Formula, Symmetry, System, Method, Result
CsLi₂CuS₂, P6̄m2, -, PET-OMat-S (machine-learned potential), lowest zone-center optical phonon frequency (negative if imaginary) -200.3 cm-1
TiSiC₂, P6₃mc, -, PBE, unit cell dimension a 3.237 Å; lattice constant c 10.42 Å; calculated density 3.511 g cm⁻³; average nearest-neighbor distance ⟨dNN⟩ 1.925 Å; shortest C–neighbor distance in the first coordination shell 1.886 Å; longest C bond length in the first coordination shell 2.120 Å
Pb₂GaSbO₆, P4/mmm, "+2% biaxial strain in the (100) plane, other dimensions held", PBE, E(ε) − E(0) 9.522 meV/atom; ⟨σ∥⟩ (tension positive) 5.908 GPa
HfTi3O8, C222, "+3% biaxial strain in the (100) plane, other dimensions held", LDA, calculated direct band gap 2.185 eV